[PBEsol+SOC] Mn2RuAuSb2 (P-4m2), +3% uniaxial strain along [110], other dimensions held: density of states within about 0.2 eV of the Fermi energy = 0.538 states/eV per atom, maximum spin magnetic moment on a single atom = 3.630 μ_B, largest single-atom μ_orb (magnitude) = 0.070 μ_B
[LDA+U+SOC] GdPtSi (I41md): density of states within about 0.2 eV of the Fermi energy = 0.610 states/eV per atom, maximum spin magnetic moment on a single atom = 6.881 μ_B, largest single-atom μ_orb (magnitude) = 0.007 μ_B
[PBEsol+U] ScPd3B (Pm-3m): density of states within about 0.2 eV of the Fermi energy = 0.746 states/eV per atom
[AM05] D03 Cu3Sn, at 4 GPa: density of states within about 0.2 eV of the Fermi energy = 0.204 states/eV per atom, mean Fermi speed = 12.64 10⁵ m/s
[PBEsol+SOC] Zr3ReAl3Si2 (P-62m): density of states within about 0.2 eV of the Fermi energy = 0.555 states/eV per atom
[HSE06+D3(BJ)] NbS2 (R3m): density of states within about 0.2 eV of the Fermi energy = 0.454 states/eV per atom
[DFT (PBEsol)] hexagonal zirconium ruthenium phosphide, +1% biaxial strain in the (11-20) plane, other dimensions held (remark: doubtful: the average over energy may be far from the value at the Fermi level itself, and can even change the other way): density of states within about 0.2 eV of the Fermi energy = 0.642 states/eV per atom
[PBEsol+D3(BJ)] Cd3In (Pm-3m): density of states within about 0.2 eV of the Fermi energy = 0.349 states/eV per atom, mean Fermi speed = 14.10 10⁵ m/s
[OFR2] NbO (niobium monoxide) (P-6m2): density of states within about 0.2 eV of the Fermi energy = 0.509 states/eV per atom, mean Fermi speed = 6.249 10⁵ m/s
[DFT (PBEsol)] PdCoAu6 (I4/mmm) (remark: doubtful): density of states within about 0.2 eV of the Fermi energy = 0.812 states/eV per atom
[DFT (PBEsol)] HfAu8 (I4/mmm): density of states within about 0.2 eV of the Fermi energy = 0.466 states/eV per atom
[DFT (r2SCAN)] V4WC4N (R-3m), on the lattice of Ti4WC4N: density of states within about 0.2 eV of the Fermi energy = 0.577 states/eV per atom
[DFT (r2SCAN)] VCd3 (Pm-3m), -1% uniaxial strain along [110] (remark: not the ground state): density of states within about 0.2 eV of the Fermi energy = 0.637 states/eV per atom, mean Fermi speed = 4.904 10⁵ m/s, spin polarization near the Fermi level = 23.62 %, maximum spin magnetic moment on a single atom = 2.706 μ_B, total energy per atom referenced to zero strain = 0.284 meV/atom, σ (uniaxial, tension positive) = -0.664 GPa
[DFT (PBEsol)] Ta2MoO6 (P-31m): density of states within about 0.2 eV of the Fermi energy = 0.426 states/eV per atom, spin polarization near the Fermi level = -30.77 %, maximum spin magnetic moment on a single atom = 1.980 μ_B
[hybrid DFT (HSE06)] ZnPb3S3Se (Pmmm): density of states within about 0.2 eV of the Fermi energy = 0.012 states/eV per atom
[mBEEF] MnFeAu4Zn2 (P4/mmm): density of states within about 0.2 eV of the Fermi energy = 0.378 states/eV per atom, spin polarization near the Fermi level = -29.35 %, maximum spin magnetic moment on a single atom = 4.212 μ_B
[hybrid DFT (HSE06)] MgPt2Al (P4/mmm), +1% uniaxial strain along [001], other dimensions held: density of states within about 0.2 eV of the Fermi energy = 0.210 states/eV per atom, mean Fermi speed = 9.769 10⁵ m/s
[DFT (PBEsol)] FeRuIr4 (P2/m): density of states within about 0.2 eV of the Fermi energy = 0.996 states/eV per atom, spin polarization near the Fermi level = 4.97 %, maximum spin magnetic moment on a single atom = 2.157 μ_B
[WC] SrAg6Sn2 (P4/mmm): density of states within about 0.2 eV of the Fermi energy = 0.299 states/eV per atom
[DFT (r2SCAN)] Ti5Al2CN2 (R-3m): density of states within about 0.2 eV of the Fermi energy = 0.435 states/eV per atom
[DFT (r2SCAN)] ordered LiCd0.5Mg0.5 (F-43m): density of states within about 0.2 eV of the Fermi energy = 0.352 states/eV per atom, mean Fermi speed = 10.03 10⁵ m/s
[hybrid DFT (HSE06)] Nb2Ru7Co (P3m1): density of states within about 0.2 eV of the Fermi energy = 0.618 states/eV per atom, spin polarization near the Fermi level = 1.63 %, maximum spin magnetic moment on a single atom = 2.288 μ_B
[DFT (PBEsol)] HfPtNi4 (F-43m), +1.12% shear strain between [001] and [110]: density of states within about 0.2 eV of the Fermi energy = 1.006 states/eV per atom, total energy per atom referenced to zero strain = 0.565 meV/atom, τ_shear = 1.272 GPa
[DFT (PBEsol)] Co2Pt6Ni (Fmmm): density of states within about 0.2 eV of the Fermi energy = 0.984 states/eV per atom, spin polarization near the Fermi level = -44.58 %, maximum spin magnetic moment on a single atom = 1.982 μ_B
[DFT (PBEsol)] PdNi6 (C2/m): density of states within about 0.2 eV of the Fermi energy = 1.654 states/eV per atom, spin polarization near the Fermi level = -79.73 %, maximum spin magnetic moment on a single atom = 0.727 μ_B
[optB86b-vdW] Ba2TaTiO6 (P4/mmm): density of states within about 0.2 eV of the Fermi energy = 0.232 states/eV per atom
[WC] Ta5Ag3 (C2/m), on the lattice of Mo5Ag3: density of states within about 0.2 eV of the Fermi energy = 0.757 states/eV per atom
[DFT (r2SCAN)] ordered GaAsSe1.5Te1.5 (P2/m), +0.5% uniaxial strain along [010]: density of states within about 0.2 eV of the Fermi energy = 0.323 states/eV per atom, total energy per atom referenced to zero strain = 0.093 meV/atom, σ (uniaxial, tension positive) = 0.408 GPa
[hybrid DFT (HSE06)] TiZr8 (P6/mmm): density of states within about 0.2 eV of the Fermi energy = 0.671 states/eV per atom
[DFT (PBEsol)] Al3Te2Se2 (C2/m), -0.75% biaxial strain in the (100) plane: density of states within about 0.2 eV of the Fermi energy = 0.215 states/eV per atom, total energy per atom referenced to zero strain = 0.946 meV/atom, average in-plane stress (tensile positive) = -0.844 GPa
[AM05] Co2CuAl3 (P4/mmm), +0.75% biaxial strain in the (100) plane: density of states within about 0.2 eV of the Fermi energy = 0.418 states/eV per atom, total energy per atom referenced to zero strain = 1.170 meV/atom, average in-plane stress (tensile positive) = 2.079 GPa
[MS2] MoN (Pnma): density of states within about 0.2 eV of the Fermi energy = 0.396 states/eV per atom, ΔE (vs. P63/mmc phase) = -15.28 meV/atom